DFT results

Formula  Space group  Functional  Redness minus yellowness (a* − b*)
Sc2Ni2Sn  P4/mbm  r²SCAN  3